{"compound": "gaseous SnH3(NiPr2)", "system": "name: (diisopropylamido)trihydridotin", "method": "ωB97X-D3(BJ)", "widest H–Sn–N angle [degrees]": 112}
{"compound": "Ge(001)-(2×1), bare except at the reaction site", "system": "reaction PH2* → PH* + H* (decomposition of an adsorbed fragment; the group's H moves to a surface Ge atom that is bonded to its site, and its P atom bonds to a surface Ge atom that is bonded to its site) at neighbouring atoms of two dimers in one row (Ge-PH2 and Ge-H), 2.56 nm² surface cell", "method": "HSE06-D3(BJ)//r2SCAN+rVV10", "remark": "not checked against measurements", "reaction energy (negative = exothermic) [eV]": -0.04}
{"compound": "pristine m-HfO₂(001)", "system": "ordered monolayer of the alcohol C18H38O (R-OH → RO* + H*, R = octadecyl, H* on a surface anion)", "method": "BEEF-vdW on rev-vdW-DF2 geometries", "remark": "not checked against measurements; a small difference, which magnifies errors", "ΔE_rxn per additional molecule for a coverage change from 2.53 to 3.79 nm⁻² (exothermic if negative) [eV]": -2.6}
{"compound": "CH2OH adsorbed on Si-terminated tetragonal MoSi2(112)", "method": "RPBE//rev-vdW-DF2", "remark": "the same calculation in rev-vdW-DF2 missed its lab check", "formation energy (gas-phase references: CH₄, H₂O, H₂) [eV]": 1.14}